Computed values

Formula & Symmetry & Functional & Result \\
\hline
Ca1 P3 Rh6 Si1 & P-6m2 & r2SCAN meta-GGA & DOS(EF) 0.45 per eV per atom \\
LaNiC2 & Cc & r2SCAN meta-GGA & C46 2.6 GPa \\
Ac1 I1 Mg1 O6 & P312 & r2SCAN meta-GGA & occupation n_6d per Ac atom 1.0; occupied Ac 6d band center relative to the valence band maximum -2.65 eV; occupation n_5f per Ac atom 0.4; occupied Ac 5f band center relative to the valence band maximum -1.97 eV; occupation n_5p per I atom 1.4; occupied I 5p band center relative to the valence band maximum -5.59 eV \\
Ir1 Pd2 Sb6 & P-31m & r2SCAN meta-GGA & DOS(EF) 0.40 per eV per atom \\